compound, space group, case, method, remark, result, experimental value
Se4SnZr, Imma, -, PET-MAD-S 1.6 (machine-learned potential), without LO-TO splitting, highest Γ-point phonon frequency 252 cm⁻¹, -
Co2FeNi (100) surface, I-4m2, slab thickness = 3.5 Å, PBEsol, -, average distance from each atom to its closest neighbor 2.353 Å; film thickness measured between the outermost atomic centers 1.930 Å; shortest nearest-neighbor distance 2.342 Å, -
HfPtGe2, Pmn21, "(010) surface, 11.5 Å film", PBEsol, -, electronic density of states near the Fermi level (within about 0.2 eV) 0.534 states/eV per atom, -
B2FeNi (010) surface, Amm2, slab thickness = 7.0 Å, BLYP, doubtful, vacuum work function 4.2 eV, -
1T-TiSe2, P-3m1, "sheet, 3 layers", LDA, -, electronic density of states near the Fermi level (within about 0.2 eV) 0.308 states/eV per atom, -
CHf4N3, Pm-3m, -, WC, -, HfN–HfC mixing energy (Fm-3m endmembers as reference) -38.73 meV per atom, -
3R-S2Ta, -, -, LDA, -, formation energy -1.2 eV per atom, S2Ta (phase not stated): formation enthalpy -354 kJ/mol (298.15 K)
AsGaInP (010) surface, Cm, slab thickness = 4.1 Å, PW91, -, calculated Eg (direct) 1.958 eV, -